Computed values

formula & space group & case & functional & remark & result \\
\hline
monoclinic BaZn$_2$ & C2/c, monoclinic & r²SCAN geometry, cell setting with c < b < a & PBEsol + Boltzmann transport with a constant relaxation time & the same calculation in r2SCAN missed its lab check on Hall coefficients for a constant mean free path; in the main functional it relaxed into a higher symmetry; the mean Hall coefficient's sign depends on the scattering that is assumed & direction-averaged ordinary low-field Hall coefficient R$_H$ at 295 K (negative for electrons) 1.86 ×10⁻¹⁰ m³/C \\
tetragonal Ba$_2$Nb$_5$O$_9$ & P4/mmm, tetragonal & crystal structure from r2SCAN & PBEsol + Boltzmann transport with a constant relaxation time & the same calculation in r2SCAN missed its lab check on Hall coefficients for a constant mean free path; so anisotropic that a polycrystal's value can lie far from the mean & ordinary low-field Hall coefficient R$_H$ for B ∥ a at 295 K (negative for electrons) -6.41 ×10⁻¹⁰ m³/C; weak-field ordinary Hall constant at 295 K for a c-axis field (positive if hole-like) -3.81 ×10⁻¹⁰ m³/C; direction-averaged ordinary low-field Hall coefficient R$_H$ at 295 K (negative for electrons) -5.54 ×10⁻¹⁰ m³/C \\
ZrAl3-type Pd$_3$Tl & I4/mmm, tetragonal & crystal structure from r2SCAN & HSE06 + Boltzmann transport with a constant mean free path & the same calculation in r2SCAN missed its lab check & ordinary low-field Hall coefficient R$_H$ for B ∥ a at 295 K (negative for electrons) 17.5 ×10⁻¹⁰ m³/C; weak-field ordinary Hall constant at 295 K for a c-axis field (positive if hole-like) 4.51 ×10⁻¹⁰ m³/C; direction-averaged ordinary low-field Hall coefficient R$_H$ at 295 K (negative for electrons) 13.2 ×10⁻¹⁰ m³/C \\
orthorhombic Rb$_2$LaNb$_2$O$_7$ & Cmcm, orthorhombic & r²SCAN geometry, cell setting with c < b < a & HSE06 + Boltzmann transport with a constant mean free path & the same calculation in r2SCAN missed its lab check; the mean Hall coefficient's sign depends on the scattering that is assumed; may not be converged; so anisotropic that a polycrystal's value can lie far from the mean; numerically unsure, as it hardly conducts in one direction & ordinary low-field Hall coefficient R$_H$ for B ∥ a at 295 K (negative for electrons) -11.4 ×10⁻¹⁰ m³/C; initial slope dρ_H/dB of the ordinary Hall resistivity for B ∥ b at 295 K (negative if electron-like) -11.6 ×10⁻¹⁰ m³/C; weak-field ordinary Hall constant at 295 K for a c-axis field (positive if hole-like) -9.99 ×10⁻¹⁰ m³/C; direction-averaged ordinary low-field Hall coefficient R$_H$ at 295 K (negative for electrons) -11.0 ×10⁻¹⁰ m³/C \\
antiperovskite Y$_3$TlC & Pm$\bar{3}$m, cubic & crystal structure from r2SCAN & PBEsol + Boltzmann transport with a constant relaxation time & the same calculation in r2SCAN missed its lab check on Hall coefficients for a constant mean free path; its Fermi surface is small, so slight doping could change this greatly & normal Hall coefficient at 295 K (low field, negative for n-type conduction) -468 ×10⁻¹⁰ m³/C \\
beta-molybdenum digermanide & - & crystal structure from r2SCAN & PBEsol + Boltzmann transport with a constant relaxation time & the same calculation in r2SCAN missed its lab check on Hall coefficients for a constant mean free path; the mean Hall coefficient's sign depends on the scattering that is assumed & ordinary low-field Hall coefficient R$_H$ for B ∥ a at 295 K (negative for electrons) -4.13 ×10⁻¹⁰ m³/C; weak-field ordinary Hall constant at 295 K for a c-axis field (positive if hole-like) 40.6 ×10⁻¹⁰ m³/C; direction-averaged ordinary low-field Hall coefficient R$_H$ at 295 K (negative for electrons) 10.8 ×10⁻¹⁰ m³/C \\
Hg & Im-3m & r2SCAN structure & PBEsol + Boltzmann transport with a constant mean free path & the same calculation in r2SCAN missed its lab check; the lattice has imaginary phonons at 295 K in one or more functionals & normal Hall coefficient at 295 K (low field, negative for n-type conduction) -6.54 ×10⁻¹⁰ m³/C \\
Nb & Im-3m & r2SCAN structure & r2SCAN + spin-orbit coupling + Boltzmann transport with a constant relaxation time & the same calculation in r2SCAN missed its lab check on Hall coefficients for a constant mean free path & normal Hall coefficient at 295 K (low field, negative for n-type conduction) 0.789 ×10⁻¹⁰ m³/C \\
delta-NbNi$_3$ & - & geometry optimized at the r²SCAN level, axis convention a < c < b & HSE06 + Boltzmann transport with a constant mean free path & the same calculation in r2SCAN missed its lab check; a component's sign depends on the scattering that is assumed; so anisotropic that a polycrystal's value can lie far from the mean & ordinary low-field Hall coefficient R$_H$ for B ∥ a at 295 K (negative for electrons) 2.42 ×10⁻¹⁰ m³/C; initial slope dρ_H/dB of the ordinary Hall resistivity for B ∥ b at 295 K (negative if electron-like) 3.13 ×10⁻¹⁰ m³/C; weak-field ordinary Hall constant at 295 K for a c-axis field (positive if hole-like) -0.031 ×10⁻¹⁰ m³/C; direction-averaged ordinary low-field Hall coefficient R$_H$ at 295 K (negative for electrons) 1.84 ×10⁻¹⁰ m³/C \\
marcasite-type nickel diantimonide & - & r2SCAN-relaxed structure, c < a < b & PBEsol + Boltzmann transport with a constant mean free path & the same calculation in r2SCAN missed its lab check; the mean Hall coefficient's sign depends on the scattering that is assumed & ordinary low-field Hall coefficient R$_H$ for B ∥ a at 295 K (negative for electrons) -0.570 ×10⁻¹⁰ m³/C; initial slope dρ_H/dB of the ordinary Hall resistivity for B ∥ b at 295 K (negative if electron-like) 1.33 ×10⁻¹⁰ m³/C; weak-field ordinary Hall constant at 295 K for a c-axis field (positive if hole-like) -1.42 ×10⁻¹⁰ m³/C; direction-averaged ordinary low-field Hall coefficient R$_H$ at 295 K (negative for electrons) -0.220 ×10⁻¹⁰ m³/C \\
cubic Y$_4$PdGa$_{12}$ & Im$\bar{3}$m, cubic & crystal structure from r2SCAN & LAK + Boltzmann transport with a constant mean free path & the same calculation in r2SCAN missed its lab check & normal Hall coefficient at 295 K (low field, negative for n-type conduction) 5.59 ×10⁻¹⁰ m³/C \\
hexagonal Nb$_3$AsTe$_3$ & P6$_3$/m, hexagonal & crystal structure from r2SCAN & HSE06 + Boltzmann transport with a constant mean free path & the same calculation in r2SCAN missed its lab check; so anisotropic that a polycrystal's value can lie far from the mean & ordinary low-field Hall coefficient R$_H$ for B ∥ a at 295 K (negative for electrons) -13.9 ×10⁻¹⁰ m³/C; weak-field ordinary Hall constant at 295 K for a c-axis field (positive if hole-like) -33.5 ×10⁻¹⁰ m³/C; direction-averaged ordinary low-field Hall coefficient R$_H$ at 295 K (negative for electrons) -20.4 ×10⁻¹⁰ m³/C \\
ZrCuSiAs & P4/nmm & r2SCAN structure & HSE06 + Boltzmann transport with a constant relaxation time & the same calculation in r2SCAN missed its lab check on Hall coefficients for a constant mean free path; a component's sign depends on the scattering that is assumed; so anisotropic that a polycrystal's value can lie far from the mean & ordinary low-field Hall coefficient R$_H$ for B ∥ a at 295 K (negative for electrons) -5.68 ×10⁻¹⁰ m³/C; weak-field ordinary Hall constant at 295 K for a c-axis field (positive if hole-like) 4.11 ×10⁻¹⁰ m³/C; direction-averaged ordinary low-field Hall coefficient R$_H$ at 295 K (negative for electrons) -2.42 ×10⁻¹⁰ m³/C \\
fluorite-type PtIn$_2$ & - & - & RPBE + Boltzmann transport with electron-phonon scattering & the same calculation in r2SCAN missed its lab check on Hall coefficients for a constant mean free path & normal Hall coefficient at 295 K (low field, negative for n-type conduction) 1.71 ×10⁻¹⁰ m³/C; 295 K carrier Hall mobility (phonon scattering only) 24 cm² V⁻¹ s⁻¹ \\
YPt2Si & Pnma & r2SCAN structure, axes c < b < a & LAK + Boltzmann transport with a constant relaxation time & the same calculation in r2SCAN missed its lab check on Hall coefficients for a constant mean free path & ordinary low-field Hall coefficient R$_H$ for B ∥ a at 295 K (negative for electrons) -5.75 ×10⁻¹⁰ m³/C; initial slope dρ_H/dB of the ordinary Hall resistivity for B ∥ b at 295 K (negative if electron-like) -4.52 ×10⁻¹⁰ m³/C; weak-field ordinary Hall constant at 295 K for a c-axis field (positive if hole-like) -4.74 ×10⁻¹⁰ m³/C; direction-averaged ordinary low-field Hall coefficient R$_H$ at 295 K (negative for electrons) -5.00 ×10⁻¹⁰ m³/C \\
orthorhombic SrPtIn & Pnma, orthorhombic & r2SCAN-relaxed structure, b < a < c & HSE06 + Boltzmann transport with a constant mean free path & the same calculation in r2SCAN missed its lab check; so anisotropic that a polycrystal's value can lie far from the mean & ordinary low-field Hall coefficient R$_H$ for B ∥ a at 295 K (negative for electrons) 3.30 ×10⁻¹⁰ m³/C; initial slope dρ_H/dB of the ordinary Hall resistivity for B ∥ b at 295 K (negative if electron-like) -4.75 ×10⁻¹⁰ m³/C; weak-field ordinary Hall constant at 295 K for a c-axis field (positive if hole-like) 2.61 ×10⁻¹⁰ m³/C; direction-averaged ordinary low-field Hall coefficient R$_H$ at 295 K (negative for electrons) 0.388 ×10⁻¹⁰ m³/C \\
hexagonal TiP (titanium(III) phosphide) & P6$_3$/mmc, hexagonal & crystal structure from r2SCAN & LAK + Boltzmann transport with a constant mean free path & the same calculation in r2SCAN missed its lab check; the mean Hall coefficient's sign depends on the scattering that is assumed & ordinary low-field Hall coefficient R$_H$ for B ∥ a at 295 K (negative for electrons) -0.195 ×10⁻¹⁰ m³/C; weak-field ordinary Hall constant at 295 K for a c-axis field (positive if hole-like) -2.63 ×10⁻¹⁰ m³/C; direction-averaged ordinary low-field Hall coefficient R$_H$ at 295 K (negative for electrons) -1.00 ×10⁻¹⁰ m³/C \\
tetragonal Nb$_5$Ga$_3$ & I4/mcm, tetragonal & crystal structure from r2SCAN & HSE06 + Boltzmann transport with a constant relaxation time & the same calculation in r2SCAN missed its lab check on Hall coefficients for a constant mean free path; a component's sign depends on the scattering that is assumed; may not be converged; so anisotropic that a polycrystal's value can lie far from the mean & ordinary low-field Hall coefficient R$_H$ for B ∥ a at 295 K (negative for electrons) 3.14 ×10⁻¹⁰ m³/C; weak-field ordinary Hall constant at 295 K for a c-axis field (positive if hole-like) 2.92 ×10⁻¹⁰ m³/C; direction-averaged ordinary low-field Hall coefficient R$_H$ at 295 K (negative for electrons) 3.07 ×10⁻¹⁰ m³/C \\
cubic Li$_2$IrIn & F$\bar{4}$3m, cubic & crystal structure from r2SCAN & LAK + Boltzmann transport with a constant relaxation time & the same calculation in r2SCAN missed its lab check on Hall coefficients for a constant mean free path; the mean Hall coefficient's sign depends on the scattering that is assumed & normal Hall coefficient at 295 K (low field, negative for n-type conduction) 0.501 ×10⁻¹⁰ m³/C \\
orthorhombic V$_3$CAs & Cmcm, orthorhombic & geometry optimized at the r²SCAN level, axis convention a < c < b & r2SCAN + Boltzmann transport with a constant mean free path & this method missed its lab check & ordinary low-field Hall coefficient R$_H$ for B ∥ a at 295 K (negative for electrons) -1.30 ×10⁻¹⁰ m³/C; initial slope dρ_H/dB of the ordinary Hall resistivity for B ∥ b at 295 K (negative if electron-like) -0.762 ×10⁻¹⁰ m³/C; weak-field ordinary Hall constant at 295 K for a c-axis field (positive if hole-like) -2.37 ×10⁻¹⁰ m³/C; direction-averaged ordinary low-field Hall coefficient R$_H$ at 295 K (negative for electrons) -1.48 ×10⁻¹⁰ m³/C \\
LuPb3 & Pm-3m & r2SCAN structure & HSE06 + Boltzmann transport with a constant relaxation time & the same calculation in r2SCAN missed its lab check on Hall coefficients for a constant mean free path & normal Hall coefficient at 295 K (low field, negative for n-type conduction) 1.06 ×10⁻¹⁰ m³/C \\
Ti2Ni2In & P42/mnm & r2SCAN structure & HSE06 + Boltzmann transport with a constant relaxation time & the same calculation in r2SCAN missed its lab check on Hall coefficients for a constant mean free path; so anisotropic that a polycrystal's value can lie far from the mean & ordinary low-field Hall coefficient R$_H$ for B ∥ a at 295 K (negative for electrons) 3.58 ×10⁻¹⁰ m³/C; weak-field ordinary Hall constant at 295 K for a c-axis field (positive if hole-like) 8.87 ×10⁻¹⁰ m³/C; direction-averaged ordinary low-field Hall coefficient R$_H$ at 295 K (negative for electrons) 5.34 ×10⁻¹⁰ m³/C \\
orthorhombic SrCa$_2$In$_2$Ge & Cmcm, orthorhombic & r2SCAN-relaxed structure, a < b < c & HSE06 + Boltzmann transport with a constant relaxation time & the same calculation in r2SCAN missed its lab check on Hall coefficients for a constant mean free path; so anisotropic that a polycrystal's value can lie far from the mean & ordinary low-field Hall coefficient R$_H$ for B ∥ a at 295 K (negative for electrons) 19.1 ×10⁻¹⁰ m³/C; initial slope dρ_H/dB of the ordinary Hall resistivity for B ∥ b at 295 K (negative if electron-like) -4.19 ×10⁻¹⁰ m³/C; weak-field ordinary Hall constant at 295 K for a c-axis field (positive if hole-like) -10.8 ×10⁻¹⁰ m³/C; direction-averaged ordinary low-field Hall coefficient R$_H$ at 295 K (negative for electrons) 1.36 ×10⁻¹⁰ m³/C \\
tetragonal PtPb$_4$ & P4/nbm, tetragonal & crystal structure from r2SCAN & LAK + Boltzmann transport with a constant mean free path & the same calculation in r2SCAN missed its lab check; the mean Hall coefficient's sign depends on the scattering that is assumed & ordinary low-field Hall coefficient R$_H$ for B ∥ a at 295 K (negative for electrons) -2.46 ×10⁻¹⁰ m³/C; weak-field ordinary Hall constant at 295 K for a c-axis field (positive if hole-like) -4.58 ×10⁻¹⁰ m³/C; direction-averaged ordinary low-field Hall coefficient R$_H$ at 295 K (negative for electrons) -3.17 ×10⁻¹⁰ m³/C \\
cubic Ca$_4$Rh$_3$H$_{12}$ & Im$\bar{3}$m, cubic & crystal structure from r2SCAN & PBEsol + Boltzmann transport with a constant mean free path & the same calculation in r2SCAN missed its lab check; the mean Hall coefficient's sign depends on the scattering that is assumed & normal Hall coefficient at 295 K (low field, negative for n-type conduction) -1.00 ×10⁻¹⁰ m³/C \\
tetragonal BaPdSn$_3$ & I4mm, tetragonal & crystal structure from r2SCAN & LAK + Boltzmann transport with a constant mean free path & the same calculation in r2SCAN missed its lab check; a component's sign depends on the scattering that is assumed & ordinary low-field Hall coefficient R$_H$ for B ∥ a at 295 K (negative for electrons) -0.443 ×10⁻¹⁰ m³/C; weak-field ordinary Hall constant at 295 K for a c-axis field (positive if hole-like) 5.82 ×10⁻¹⁰ m³/C; direction-averaged ordinary low-field Hall coefficient R$_H$ at 295 K (negative for electrons) 1.65 ×10⁻¹⁰ m³/C \\
Lu3Ru & Pnma & r2SCAN structure, axes c < a < b & r2SCAN + spin-orbit coupling + Boltzmann transport with a constant relaxation time & the same calculation in r2SCAN missed its lab check on Hall coefficients for a constant mean free path & ordinary low-field Hall coefficient R$_H$ for B ∥ a at 295 K (negative for electrons) -10.9 ×10⁻¹⁰ m³/C; initial slope dρ_H/dB of the ordinary Hall resistivity for B ∥ b at 295 K (negative if electron-like) -16.7 ×10⁻¹⁰ m³/C; weak-field ordinary Hall constant at 295 K for a c-axis field (positive if hole-like) -2.44 ×10⁻¹⁰ m³/C; direction-averaged ordinary low-field Hall coefficient R$_H$ at 295 K (negative for electrons) -10.0 ×10⁻¹⁰ m³/C \\
cubic CsHgBr$_3$ & Pm$\bar{3}$m, cubic & crystal structure from r2SCAN & r2SCAN + spin-orbit coupling + Boltzmann transport with a constant mean free path & the same calculation in r2SCAN missed its lab check; without dispersion, so weakly bound layers or chains may lie too far apart; the mean Hall coefficient's sign depends on the scattering that is assumed & normal Hall coefficient at 295 K (low field, negative for n-type conduction) 66.9 ×10⁻¹⁰ m³/C \\
δ-Ni$_2$Al$_3$ & P$\bar{3}$m1, trigonal & - & r2SCAN + Boltzmann transport with electron-phonon scattering & this method missed its lab check on Hall coefficients for a constant mean free path & ordinary low-field Hall coefficient R$_H$ for B ∥ a at 295 K (negative for electrons) 2.47 ×10⁻¹⁰ m³/C; weak-field ordinary Hall constant at 295 K for a c-axis field (positive if hole-like) 3.80 ×10⁻¹⁰ m³/C; direction-averaged ordinary low-field Hall coefficient R$_H$ at 295 K (negative for electrons) 2.92 ×10⁻¹⁰ m³/C; phonon-limited Hall mobility at 295 K from direction-averaged transport coefficients 60 cm² V⁻¹ s⁻¹ \\
orthorhombic Zr$_5$Rh$_2$In$_4$ & Pbam, orthorhombic & r2SCAN-relaxed structure, c < a < b & r2SCAN + Boltzmann transport with a constant relaxation time & this method missed its lab check on Hall coefficients for a constant mean free path; so anisotropic that a polycrystal's value can lie far from the mean & ordinary low-field Hall coefficient R$_H$ for B ∥ a at 295 K (negative for electrons) -8.37 ×10⁻¹⁰ m³/C; initial slope dρ_H/dB of the ordinary Hall resistivity for B ∥ b at 295 K (negative if electron-like) -4.02 ×10⁻¹⁰ m³/C; weak-field ordinary Hall constant at 295 K for a c-axis field (positive if hole-like) -44.0 ×10⁻¹⁰ m³/C; direction-averaged ordinary low-field Hall coefficient R$_H$ at 295 K (negative for electrons) -18.8 ×10⁻¹⁰ m³/C \\
C14 Laves phase Li2Ca & P63/mmc & r2SCAN structure & LAK + Boltzmann transport with a constant relaxation time & the same calculation in r2SCAN missed its lab check on Hall coefficients for a constant mean free path; a component's sign depends on the scattering that is assumed & ordinary low-field Hall coefficient R$_H$ for B ∥ a at 295 K (negative for electrons) -2.75 ×10⁻¹⁰ m³/C; weak-field ordinary Hall constant at 295 K for a c-axis field (positive if hole-like) -2.81 ×10⁻¹⁰ m³/C; direction-averaged ordinary low-field Hall coefficient R$_H$ at 295 K (negative for electrons) -2.77 ×10⁻¹⁰ m³/C \\
monoclinic La$_5$B$_2$N$_6$ & C2/m, monoclinic & crystal structure from r²SCAN, cell edges b, c, a in order of increasing length & HSE06 + Boltzmann transport with a constant relaxation time & the same calculation in r2SCAN missed its lab check on Hall coefficients for a constant mean free path; so anisotropic that a polycrystal's value can lie far from the mean & direction-averaged ordinary low-field Hall coefficient R$_H$ at 295 K (negative for electrons) -22.1 ×10⁻¹⁰ m³/C \\